Formula	Case	Method	Remark	Result
fourth transition state in the aqueous cleavage of the Si-Si bond of Si(OSiH3)2(SiH3)-SiH3 (a cluster model of silicon under its native oxide) by F⁻	3 further explicit waters, etchant at 1 mol/L, associative path; at this point: H transfer	B3LYP-D4/C-PCM	-	length of the Si–Si bond to the leaving group 4.118 Å; unsigned wavenumber of the imaginary mode 762 1/cm
the second transition state in the aqueous cleavage of the Si-Si bond of Si(OH)F-Si on an edge of a ten-atom cage cut from silicon and capped with H, as on a (100) face (a cluster model of silicon) by water (helped by H3PO4)	3 further explicit waters, etchant at 1 mol/L, associative path; at this point: Si-Si breaks	B3LYP-D4/C-PCM	-	length of the Si–Si bond to the leaving group 3.552 Å; unsigned wavenumber of the imaginary mode 49 1/cm
second transition state in the aqueous cleavage of the Si-Si bond of Si(OH)3-SiH2CH3 (a cluster model of carbon-doped silicon) by water	3 further explicit waters, in pure water, associative path; at this point: Si-Si breaks and 4 H transfers	B3LYP-D4/C-PCM	-	length of the Si–Si bond to the leaving group 3.276 Å; unsigned wavenumber of the imaginary mode 130 1/cm
first transition state in the aqueous cleavage of the Si-Si bond of SiH(OSiH3)2-SiH3 (a cluster model of silicon's native oxide) by HF with H3O⁺	3 further explicit waters, etchant at 1 mol/L, its parts already together, associative path; at this point: Si-F forms and 2 H transfers	B3LYP-D4/C-PCM	-	length of the Si–Si bond to the leaving group 2.340 Å; unsigned wavenumber of the imaginary mode 148 1/cm; length of the partially formed Si-F bond 2.089 Å; attack angle relative to the bond to the leaving group 81 °
the transition state of the gas-phase oxidative addition MoI4 + Si2H6 → Mo(SiH3)2I4	singlet path, step 1 of 2	ωB97X-V	spin-contaminated	interatomic distance for the Si–Si bond that undergoes cleavage 2.35 Å; Mayer index for the Si–Si bond that undergoes scission 0.89; Mo–Si distance for the shorter bond formed in the reaction 3.04 Å; MBO of the shorter Mo–Si bond formed by the reaction 0.24; r(Mo–Si) for the longer of the bonds formed in the reaction 3.45 Å; molybdenum–silicon Mayer bond order for the longer bond formed during the reaction 0.11
first transition state in the aqueous oxidation of the Si-Si bond of SiH(OH)2-SiH3 (a cluster model of silicon) by peracetic acid with HF	3 further explicit waters, etchant at 1 mol/L, its parts already together, multistep oxidation; at this point: Si-O forms and H transfer	B3LYP-D4/C-PCM	-	length of the Si–Si bond to the leaving group 2.343 Å; unsigned wavenumber of the imaginary mode 98 1/cm; length of the partially formed Si-O bond 2.182 Å; attack angle relative to the bond to the leaving group 84 °
second intermediate in the aqueous cleavage of the Si-Si bond of SiH2-Si on an edge of a ten-atom cage cut from silicon and capped with H, as on a (100) face (a cluster model of silicon) by HF2⁻ with NH4⁺	3 further explicit waters, etchant at 1 mol/L, its parts already together, associative path; at this point: with the bond broken and a new group on the center	B3LYP-D4/C-PCM	-	length of the Si–Si bond to the leaving group 6.359 Å; internuclear separation R(Si–F) of the new bond 1.653 Å; angle between the newly formed bond and the leaving-group bond 107 °
second transition state in the aqueous cleavage of the Si-Si bond of SiF3-SiF3 (a cluster model of silicon) by water	3 further explicit waters, in pure water, associative path; at this point: Si-O breaks and H transfer	B3LYP-D4/C-PCM	-	length of the Si–Si bond to the leaving group 2.335 Å; unsigned wavenumber of the imaginary mode 70 1/cm
second transition state in the aqueous cleavage of the Si-Si bond of SiHF2-SiH3 (a cluster model of silicon) by HF2⁻ with NH4⁺	3 further explicit waters, etchant at 1 mol/L, its parts already together, associative path; at this point: Si-F forms and H transfer	B3LYP-D4/C-PCM	-	length of the Si–Si bond to the leaving group 2.368 Å; unsigned wavenumber of the imaginary mode 94 1/cm; length of the partially formed Si-F bond 2.244 Å; attack angle relative to the bond to the leaving group 81 °